{"formula": "otherwise hydrogen-covered silicon (001)-(2×1) surface", "case": "reaction PH3(g) → PH2* + H* (dissociative adsorption) at the two atoms of one dimer (bare Si and bare Si), 2.36 nm² cell", "xc": "transition-state theory on r2SCAN+rVV10", "remark": "this method missed its lab check on barriers", "log10 of the rate of crossing the barrier in s⁻¹ (from the gas at 1 Torr, per free site, 800 °C)": 4.6, "log10 of the rate of crossing the barrier in s⁻¹ (from the gas at 1 Torr, per free site, 1000 °C)": 4.3, "log10 of the rate constant of crossing the barrier in s⁻¹ (from the adsorbed state, 400 °C)": 8.7, "log10 of the rate constant of crossing the barrier in s⁻¹ (from the adsorbed state, 600 °C)": 9.6, "log10 of the rate constant of crossing the barrier in s⁻¹ (from the adsorbed state, 800 °C)": 10.1, "log10 of the rate constant of crossing the barrier in s⁻¹ (from the adsorbed state, 1000 °C)": 10.5}
{"formula": "SiO2 (amorphous, OH surface density 4.1/nm²)", "case": "etch step (*O)SiF3 + H2S(g) → *OH + SiF3(SH)(g) (H2S breaking the last Si-O back bond; once the site has reacted with 2 HF), at the Si that starts bonded to F at 1.56, F at 1.57, F at 1.57 and O at 1.60 Å, whose 1.60 Å bond breaks, 1.45 nm² cell", "xc": "transition-state theory on rev-vdW-DF2//r2SCAN+rVV10", "remark": "r2SCAN+rVV10 missed its lab check on barriers; one patch of a glass that a learned potential made; one site of one small amorphous model; the surface is metastable, as it has a lower form", "log10 of the rate of crossing the barrier in s⁻¹ (from the gas at 1 Torr, per free site, 25 °C)": -15.2, "log10 of the rate of crossing the barrier in s⁻¹ (from the gas at 1 Torr, per free site, 250 °C)": -7.9, "log10 of the rate of crossing the barrier in s⁻¹ (from the gas at 1 Torr, per free site, 600 °C)": -3.8, "log10 of the rate constant of crossing the barrier in s⁻¹ (from the adsorbed state, 25 °C)": -11.6, "log10 of the rate constant of crossing the barrier in s⁻¹ (from the adsorbed state, 250 °C)": -1.8, "log10 of the rate constant of crossing the barrier in s⁻¹ (from the adsorbed state, 600 °C)": 3.4}